DFT results

crystal  system  theory  remark  thermochemical threshold E_th(0 K) [eV]
the gas-phase dissociative electron attachment e⁻ + WEtCl5 → WEtCl4⁻ + Cl  -  B2GP-PLYP-D3(BJ)//ωB97X-D3(BJ)  not checked against measurements  -0.71
the gas-phase dissociative ionization e⁻ + YCl2(OEt) → YCl(OEt) + Cl⁺ + 2 e⁻  -  CCSD(T)//ωB97X-D3(BJ)  not checked against measurements  18.20
electron-impact ion-pair formation from gas-phase RuCl₃(NH₂) giving RuCl₂(NH₂)⁺ and Cl⁻  -  ωB97M-V//ωB97X-D3(BJ)  not checked against measurements  7.75
gas-phase dissociative ionization e⁻ + TiF4(NMe3) → TiF3(NMe3) + F⁺ + 2 e⁻  -  PBE0-D3(BJ)//ωB97X-D3(BJ)  not checked against measurements  22.70
gas-phase dissociative ionization e⁻ + HfCl2(NMe2)2 → HfCl2(NMe2)⁺ + NMe2 + 2 e⁻  -  B2GP-PLYP-D3(BJ)//ωB97X-D3(BJ)  not checked against measurements  11.01
gas-phase dissociative ionization e⁻ + Co(tmeda) → Co + tmeda⁺ + 2 e⁻  tmeda: tetramethylethylenediamine  r2SCAN-D4//ωB97X-D3(BJ)  not checked against measurements; a ground state's spin is unsure  7.78
the gas-phase ion-pair formation e⁻ + GeCl4 → GeCl3⁺ + Cl⁻ + e⁻  -  ωB97M-V//ωB97X-D3(BJ)  not checked against measurements  8.67
electron-impact ion-pair formation from gas-phase SiH₂ClBr giving SiHClBr⁺ and H⁻  -  PBE0-D3(BJ)//ωB97X-D3(BJ)  not checked against measurements  10.85
gas-phase ion-pair formation e⁻ + AlMe2(NEtMe) → AlMe(NEtMe)⁺ + CH3⁻ + e⁻  -  B2GP-PLYP-D3(BJ)//ωB97X-D3(BJ)  not checked against measurements  9.43
gas-phase ion-pair formation e⁻ + Co(MeCp)H → CoH⁺ + MeCp⁻ + e⁻  -  r2SCAN-D4//ωB97X-D3(BJ)  not checked against measurements  9.87
gas-phase electron-impact dissociative ionization e + Si(GeH₃)F₃ → Si(GeH₃)F₂⁺ + F + 2e  -  PBE0-D3(BJ)//ωB97X-D3(BJ)  not checked against measurements  14.07
the gas-phase ion-pair formation e⁻ + CH2tBu → tBu⁺ + CH2⁻ + e⁻  parent molecule: neopentyl radical  ωB97M-V//ωB97X-D3(BJ)  not checked against measurements  9.99
gas-phase dissociative ionization e⁻ + AlF3(OMe2) → AlF3⁺ + Me2O + 2 e⁻  -  PBE0-D3(BJ)//ωB97X-D3(BJ)  not checked against measurements  15.45
gas-phase dissociative ionization e⁻ + InMe2(hfac) → InMe2 + hfac⁺ (rearranged) + 2 e⁻  hfac: hexafluoroacetylacetonato  B2GP-PLYP-D3(BJ)//ωB97X-D3(BJ)  not checked against measurements  14.61
gas-phase ion-pair formation e⁻ + GaMe(OiPr) → Ga(OiPr)⁺ + CH3⁻ + e⁻  -  r2SCAN-D4//ωB97X-D3(BJ)  not checked against measurements  9.65
gas-phase dissociative ionization e⁻ + Ta(NtBu)Cl → TaCl⁺ + NtBu + 2 e⁻  -  r2SCAN-D4//ωB97X-D3(BJ)  not checked against measurements  13.26